Calculated properties

Within DFT (r2SCAN), Ba₆Er₂Ga₄O₁₅ in P2/c is found to have an average Bader volume of Ba of 23.7 Å^3, an average Bader volume of Er of 12.4 Å^3, an average Bader volume of Ga of 9.1 Å^3 and an average Bader volume of O of 15.4 Å^3.
Sb₃O₂S₃ in I4/mmm was studied in r2SCAN+rVV10, where its average Bader volume of Sb equals 18.3 Å^3, its average Bader volume of O equals 11.6 Å^3 and its average Bader volume of S equals 24.4 Å^3.
Pb₅Bi₂Se₈ in P3̄m1 was studied in r2SCAN+rVV10, where its average Bader volume of Pb equals 25.4 Å^3, its average Bader volume of Bi equals 25.0 Å^3 and its average Bader volume of Se equals 32.1 Å^3.
Within r2SCAN+rVV10, CuPt-type In₀.₅Ga₀.₅As is found to have an average Bader volume of In of 22.4 Å^3, an average Bader volume of Ga of 17.6 Å^3 and an average Bader volume of As of 30.6 Å^3.